Simulation summary

[DFT-r2SCAN] amorphous In-Ga-Zn oxide (In:Ga:Zn = 2:3:1), In atom (neighbours O at 2.11, 2.14, 2.31, 2.41 and 2.57 Å; nearest metal Zn at 3.01 Å; 1.86 Å from the defect) with the most spin in its sphere at an O vacancy (charge +1; the missing O was bonded to 2 In, 1 Ga and 1 Zn; nearest metals In at 1.9 Å, Zn at 2.2 Å, In at 2.4 Å, Ga at 2.6 Å and Ga at 3.7 Å) (remark: a learned potential made the glass; it may ionize in a larger cell; this form is never the stable one in HSE06): atomic s spin population ρ_s in the PAW sphere = 0.185 electrons, atomic p spin population (PAW sphere) = 0.073 electrons, net spin of d character in the atom's projector augmented-wave sphere = 0.000 electrons
[HSE06 on r²SCAN geometries] amorphous indium gallium zinc oxide with an atomic ratio of In:Ga:Zn = 1:4:1, Ga atom (neighbours O at 1.86, 1.92, 1.95, 1.99 and 2.02 Å; nearest metal Ga at 2.83 Å; 2.03 Å from the defect) at an O vacancy (charge +1; the missing O was bonded to 3 Ga; nearest metals Ga at 1.7 Å, Ga at 2.0 Å, Ga at 2.1 Å, Ga at 2.8 Å and Ga at 3.4 Å) (remark: a learned potential made the glass; this form is never the stable one in HSE06): atomic s spin population ρ_s in the PAW sphere = 0.005 electrons, atomic p spin population (PAW sphere) = 0.009 electrons, net spin of d character in the atom's projector augmented-wave sphere = 0.007 electrons
[DFT-r2SCAN] low-density amorphous InGaZnO₄ (4.75 g/cm³), In atom (neighbours O at 2.10, 2.12, 2.13, 2.14 and 2.30 Å; H at 2.18 Å; nearest metal Zn at 2.85 Å; 2.18 Å from the defect) at an O vacancy holding two H (charge +1; as H2; the missing O was bonded to 2 In, 1 Ga and 1 Zn; nearest metals Zn at 2.2 Å, Ga at 2.3 Å, In at 2.6 Å, In at 2.6 Å and Ga at 3.2 Å) (remark: a learned potential made the glass; this form is never the stable one in HSE06): atomic s spin population ρ_s in the PAW sphere = 0.016 electrons, atomic p spin population (PAW sphere) = 0.014 electrons, net spin of d character in the atom's projector augmented-wave sphere = 0.010 electrons
[LAK on r²SCAN geometries] amorphous indium gallium zinc oxide with an atomic ratio of In:Ga:Zn = 4:1:1, In atom (neighbours O at 2.04, 2.07, 2.13 and 2.15 Å; nearest metal Zn at 3.14 Å; 2.51 Å from the defect) at an O vacancy holding one H (charge 0; as H on metal; the missing O was bonded to 1 In and 2 Ga; nearest metals In at 1.9 Å, Zn at 2.0 Å, In at 2.4 Å, In at 2.5 Å and Ga at 3.4 Å) (remark: a learned potential made the glass; the structure isn't a minimum in HSE06; this form is never the stable one in HSE06): atomic s spin population ρ_s in the PAW sphere = -0.003 electrons, atomic p spin population (PAW sphere) = -0.002 electrons, net spin of d character in the atom's projector augmented-wave sphere = 0.005 electrons
[DFT-r2SCAN] amorphous indium gallium zinc oxide with an atomic ratio of In:Ga:Zn = 1:1:2, In atom (neighbours O at 2.07, 2.08, 2.14 and 2.15 Å; nearest metal In at 3.00 Å; 2.8 Å from the defect) at an O vacancy holding one H (charge 0; as H on metal; the missing O was bonded to 3 In and 1 Zn; nearest metals Zn at 1.9 Å, In at 2.2 Å, In at 2.8 Å, In at 3.4 Å and Zn at 3.8 Å) (remark: a learned potential made the glass; this form is never the stable one in HSE06): atomic s spin population ρ_s in the PAW sphere = 0.009 electrons, atomic p spin population (PAW sphere) = 0.021 electrons, net spin of d character in the atom's projector augmented-wave sphere = 0.009 electrons
[DFT-r2SCAN] amorphous gallium-zinc oxide (1:5 Ga:Zn), O atom (neighbours Ga at 1.82 Å (which has 4 O), Zn at 1.95 Å (3 O), Zn at 1.99 Å (4 O); 2.47 Å from the defect) at an O vacancy (charge +1; the missing O was bonded to 1 Ga and 3 Zn; nearest metals Zn at 1.4 Å, Zn at 2.1 Å, Zn at 2.2 Å, Ga at 2.3 Å and Zn at 3.4 Å) (remark: a learned potential made the glass; this form is never the stable one in HSE06): atomic s spin population ρ_s in the PAW sphere = 0.003 electrons, atomic p spin population (PAW sphere) = 0.036 electrons
[LAK on r²SCAN geometries] amorphous In-Ga-Zn oxide (In:Ga:Zn = 3:1:1), O atom (neighbours Ga at 1.90 Å (which has 4 O), In at 2.27 Å (6 O), In at 2.37 Å (4 O), In at 2.40 Å (5 O); 3.03 Å from the defect) at an O vacancy (charge +1; the missing O was bonded to 3 In and 1 Ga; nearest metals In at 1.9 Å, Ga at 2.0 Å, In at 2.7 Å, In at 2.7 Å and In at 3.6 Å) (remark: a learned potential made the glass; this form is never the stable one in HSE06): atomic s spin population ρ_s in the PAW sphere = 0.006 electrons, atomic p spin population (PAW sphere) = 0.060 electrons
[HSE06 on r²SCAN geometries] amorphous indium gallium zinc oxide with an atomic ratio of In:Ga:Zn = 1:3:2, O atom (neighbours Ga at 1.84 Å (which has 4 O), Ga at 1.84 Å (3 O), Ga at 2.03 Å (5 O); 3.23 Å from the defect) at an O vacancy holding one H (charge 0; as H on metal; the missing O was bonded to 2 Ga and 1 Zn; nearest metals Ga at 1.6 Å, Ga at 1.9 Å, Zn at 2.2 Å, Ga at 3.2 Å and Ga at 3.3 Å) (remark: a learned potential made the glass; this form is never the stable one in HSE06): atomic s spin population ρ_s in the PAW sphere = 0.006 electrons, atomic p spin population (PAW sphere) = 0.043 electrons